{"formula": "SiO2/4H-SiC stack with (0001) and (000-1) interfaces", "case": "C dangling bond (backed by three Si) with added Cl (charge 0; 0.1 Å into the 4H-SiC from the interface at the C face (000-1) of 4H-SiC; nearest its centre are C at 0.9 Å, Cl at 0.9 Å and Si at 2.2 Å) in a stack", "xc": "PBEsol on HSE06 geometries", "remark": "atoms' shifts narrowly missed their lab check; one small model of the interface", "initial-state C 1s XPS shift produced by the defect at a single atomic site 0.9 Å from its center [eV]": 1.28, "initial-state Si 2p XPS shift produced by the defect at a single atomic site 2.2 Å from its center [eV]": 0.09, "change in Si 2p binding energy on introducing the defect (initial-state model, 2-atom average at 2.3 Å from the defect centre) [eV]": 0.08, "change in O 1s binding energy on introducing the defect (initial-state model, 2-atom average at 3.1 Å from the defect centre) [eV]": -0.18, "defect-induced ΔEB(C 1s) (initial state, averaged over 2 atoms 3.1 Å from the defect center, lower of 2 distinct values there) [eV]": 0.10, "initial-state C 1s BE shift due to the defect for the atom with the higher of 2 distinct values 3.1 Å from its center [eV]": 0.17}